Computed values

GGA-PBEsol run on Co in P63/mmc, pulled along [0001] under a steady isostatic pressure of 8 GPa, otherwise free to deform, stress and strain zeroed after pressurization (remark: past the first instability in PBEsol) finished: total magnetization per 2-atom cell under 27.5% tensile strain = 3.45 μB, total magnetization per 2-atom cell under 30% tensile strain = 3.47 μB, total magnetization per 2-atom cell under 32.5% tensile strain = 3.48 μB, total magnetization per 2-atom cell under 35% tensile strain = 3.49 μB, total magnetization per 2-atom cell under 37.5% tensile strain = 3.5 μB
r2SCAN meta-GGA run on AlN in P63mc, ordered alloy with Te on 1 of 8 N sites, wurtzite structure, neutral Al8N7Te cell of symmetry P3m1, in tension along [0001], other stresses relaxed (remark: the structure may change to another form before the highest stress) finished: total magnetization per 16-atom cell under 9.4% tensile strain = 1 μB, total magnetization per 16-atom cell under 10% tensile strain = 1 μB, total magnetization per 16-atom cell under 12.5% tensile strain = 1 μB, total magnetization per 16-atom cell under 15% tensile strain = 1 μB, total magnetization per 16-atom cell under 17.5% tensile strain = 1 μB, total magnetization per 16-atom cell under 19% tensile strain = 1 μB